Computed values

formula  system  theory  remark  result
gaseous CrO2Cl(NH2)  name: amidochlorodioxochromium  CCSD(T)//ωB97X-D3(BJ)  not checked against measurements; a large triples correction  VEA 1.82 eV; adiabatic electron affinity (EA_a) 2.62 eV; vertical photodetachment energy of the anion 3.41 eV
the gas-phase protolysis ZnCl2 + HI → ZnClI + HCl  -  transition-state theory with Eckart tunneling on r2SCAN-D4//ωB97X-D3(BJ)  the same calculation in ωB97M-V missed its lab check on rates  log10 of the high-pressure-limit rate constant (cm³ molecule⁻¹ s⁻¹) at 100 °C -10.1; log10 of the high-pressure-limit rate constant (cm³ molecule⁻¹ s⁻¹) at 200 °C -10.4; log10 of the high-pressure-limit rate constant (cm³ molecule⁻¹ s⁻¹) at 300 °C -10.7; log10 of the high-pressure-limit rate constant (cm³ molecule⁻¹ s⁻¹) at 400 °C -10.8
Si(100)-p(2×2) (clean, buckled dimers)  N atom (bonded to 2 C and Si, and to Si of the surface) of intact adsorbed SiH3(NEt2), adsorbate coverage of 0.85 per nm²  PBEsol ΔSCF on r2SCAN+rVV10 geometries  its lab check passed, but had no case like this; at best metastable, as a reacted form is lower  BE(N 1s) relative to E_vac of the surface prior to adsorption (single-line experimental calibration) 404.94 eV
homogeneous gas-phase protolytic reaction between SiH2I2 and N2H4 producing SiHI2NHNH2 and H2  -  ωB97X-D3(BJ)  -  ΔS‡(298 K, 1 bar) relative to separated reactants on the singlet surface -164.1 J/(mol K); ZPE(TS) − ΣZPE(isolated reactants) for the singlet path -7.8 kJ mol⁻¹